* ordered LaCl1.5I1.5 (space group #38), uniaxial strain ε = -1.5% along [100]: PBE+D3(BJ) (remark: without LO-TO splitting) highest optical phonon frequency at Γ 211 1/cm
* YScInN3 (space group #156): PBEsol (remark: doubtful) hole effective mass (harmonic mean over directions) 0.424 m_e
* Ti2TaMo3 (space group #65), -1% (001) biaxial strain: vdW-DF-C09 electronic density of states near the Fermi level (within about 0.2 eV) 1.113 states/eV per atom
* SrCaScReO6 (space group F-43m): PBEsol E_form -2.72 eV atom⁻¹
* TiMoN2 (space group #166), at 12 GPa: PBE cell volume per atom 9.5 Å3/atom
* Pb7SeTe6 (space group #12), +0.8% (001) biaxial strain: GFN1-xTB (tight binding) energy relative to the unstrained structure 1.343 meV per atom, mean in-plane stress (negative in compression) 0.905 GPa
* TaAl (space group #123): PBEsol cell volume per atom 16.3 Å3/atom
* ordered Sc0.75Al0.25N (space group #6): r2SCAN average electron effective mass 0.58 m_e
* InGaAsSb (space group #160): PBEsol (remark: without LO-TO splitting) highest optical phonon frequency at Γ 240 1/cm
* TiSi (space group #225): PBE cell volume per atom 16.5 Å3/atom
* perovskite TlMnF3, uniaxial strain ε = +2.25% along [001]: r²SCANh calculated electronic band gap 3.83 eV
* Mo2TiVO8 (space group #47): PBE cell volume per atom 10.8 Å3/atom